First-principles data

When the 193Ir Mössbauer spectrum of RbAg2IrCl6 (R-3) is calculated with r²SCAN+rVV10, the Mössbauer quadrupole splitting of iridium is 0.10 mm/s, the main component Vzz of the EFG tensor at Ir is 0.66 ×10²¹ V/m² and the asymmetry parameter η of the Ir EFG tensor is 0.00.
When A15 Mo3Si (Pm-3n) is calculated with r²SCAN, the ħω of the lowest plasmon is 22.02 eV.
When the point defect Hg_i in ordered Mg0.5Hg0.5Te (I-42d, No. 122) is calculated with r²SCAN+rVV10 with HSE06 band edges (remark: further charges may be stable), the ZPL position for electron capture by a center of charge +1 is 0.92 eV, the lattice relaxation energy for electron capture by the +1 charge state is 0.26 eV, the mean phonon energy ħω for electron capture at q = +1 is 17 meV, the photoluminescence peak energy for radiative recombination of a conduction-band electron with the defect in charge state +1 is 0.66 eV and the luminescence band width at room temperature for capture of an electron by the defect with charge +1 is 0.28 eV.
We ran HSE06 with spin–orbit coupling on electrons in K2U2O7 (P21/c) and found that its maximum PF/τ at 600 K is 21 ×10¹⁰ W/(m K² s) and its maximum PF/τ at 900 K is 27 ×10¹⁰ W/(m K² s).
When electrons in SnSr2S3F2 (Pnma, No. 62) is calculated with r²SCAN with spin–orbit coupling, the absolute Seebeck coefficient S(T = 300 K) at doping level N = 1e+18 cm⁻³ is -467 μV K⁻¹, the absolute Seebeck coefficient S(T = 300 K) at doping level N = 1e+19 cm⁻³ is -274 μV K⁻¹, the absolute Seebeck coefficient S(T = 300 K) at doping level N = 1e+20 cm⁻³ is -115 μV K⁻¹ and the absolute Seebeck coefficient S(T = 300 K) at doping level N = 1e+21 cm⁻³ is -27 μV K⁻¹.
When Si on V's site in AgMgVO4 (Pnma) (in equilibrium with the phases into which the crystal would decompose) is calculated with r²SCAN with HSE06 band edges (remark: further charges may be stable), the formation energy (charge 0, Fermi level at VBM) is 1.25 eV and the formation energy (charge -1, Fermi level at VBM) is 2.30 eV.
We ran r²SCAN on Pt3Pd4Co (C2/m, No. 12) and found that its main component Vzz of the EFG tensor at Co is 4.55 ×10²¹ V/m² and its asymmetry parameter η of the Co EFG tensor is 0.60.
When K2IrCuH6 (P-3m1) is calculated with r²SCAN, the main component Vzz of the EFG tensor at Ir is 0.31 ×10²¹ V/m² and the asymmetry parameter η of the Ir EFG tensor is 0.00.
When TiMn2B2 (I4/mmm) is calculated with r²SCAN with spin–orbit coupling, the magneto-crystalline anisotropy energy density K_MCA is -0.21 MJ/m³ and the MCA energy is -0.034 meV per magnetic atom.
When NpHg2Cs2Se5 (P2/c, No. 13) is calculated with r²SCAN+rVV10, the magnetic moment per atom is 0.00 μB/atom.
When amorphous Si-Ca-Mg (36 at.% Ca and 25 at.% Mg, balance Si) is calculated with r²SCAN (remark: a learned potential made the glass; the density missed its lab check), the mean coordination by solid-angle shells is 11.213 and the mean bond length by solid-angle shells is 3.206 Å.
When F-43m AlAs(111)A on R3m Sb2TeSe2(0001) is calculated with r²SCAN+rVV10 with HSE06 band edges (remark: this method missed its lab check), the conduction-band edge of AlAs above that of Sb2TeSe2 is 0.60 eV.
When bcc elemental potassium is calculated with LAK, the longitudinal velocity of sound is 2.48 km/s, the transverse sound velocity vt is 1.21 km/s and the Debye characteristic temperature is 91.9 K. As measured, it has a longitudinal speed of sound of 2600 m/s, or 2.6 km/s (bcc, 293 K), a transverse speed of sound of 1230 m/s (bcc) and a Debye temperature of 91 K (bcc).
We ran r²SCAN+rVV10 on C12H10CoN4O6V2 (P-1) and found that its average Bader volume per Co atom is 10.4 Å^3, its average Bader volume per V atom is 7.7 Å^3, its average Bader volume per C atom is 9.9 Å^3, its average Bader volume per O atom is 17.1 Å^3, its average Bader volume per N atom is 11.9 Å^3 and its average Bader volume per H atom is 5.8 Å^3.
When PbCoP2O8 (C2/m, No. 12) is calculated with r²SCAN+U, the number of electrons in occupied 3p states per P atom is 1.0, the mean energy of the filled phosphorus 3p states measured from the valence band edge is -5.62 eV, the number of electrons in occupied 2p states per O atom is 5.0 and the mean energy of the filled oxygen 2p states measured from the valence band edge is -3.52 eV.
We ran r²SCAN on IrCuSiS4 (Imma, No. 74) and found that its asymmetry parameter η of the Cu EFG tensor is 0.05.
When the 193Ir Mössbauer spectrum of Sn3IrLa (I4mm, No. 107) is calculated with r²SCAN, the Mössbauer quadrupole splitting of iridium is -1.33 mm/s, the main component Vzz of the EFG tensor at Ir is -8.59 ×10²¹ V/m² and the asymmetry parameter η of the Ir EFG tensor is 0.00.
When PtNiCo (I4mm, No. 107) is calculated with r²SCAN with spin–orbit coupling, the magneto-crystalline anisotropy energy density K_MCA is 0.065 MJ/m³ and the MCA energy is 0.0076 meV per magnetic atom.
We ran HSE06 with spin–orbit coupling on SiAs4Te7 (P-3m1, No. 164) and found that its intrinsic Seebeck coefficient at 600 K with DOS scattering is -138 μV K⁻¹ and its intrinsic Seebeck coefficient at 900 K with DOS scattering is -97 μV K⁻¹.
We ran r²SCAN+rVV10 on the TaN(11-20) [P-62m]/cubic TiN(100) interface and found that its junction contact potential is 2.34 eV.
When the point defect Te_i in Te2SeO7 (Pmn21, No. 31) (chemical potential limit: equilibrium with host decomposition phases) is calculated with r²SCAN+rVV10 with HSE06 band edges (remark: further charges may be stable), the formation energy (charge +1, Fermi level at VBM) is 1.24 eV.
When Ti5AuN4 (R-3m, No. 166) is calculated with r²SCAN, the main component Vzz of the EFG tensor at Au is -25.3 ×10²¹ V/m², the asymmetry parameter η of the Au EFG tensor is 0.00, the abs(CQ) for Au is 335 MHz and the highest pure quadrupole resonance frequency of gold is 168 MHz.
When Pt2MgScSr (I-4m2, No. 119) is calculated with r²SCAN, the main component Vzz of the EFG tensor at Pt is -24.3 ×10²¹ V/m² and the asymmetry parameter η of the Pt EFG tensor is 0.61.
When Cu2Y2O5 (Pnma, No. 62) is calculated with r²SCAN, the antiferromagnetic-to-paramagnetic transition temperature is 44 K, the bandwidth of spin-wave excitations is 141 meV and the highest magnon speed is 31 km/s.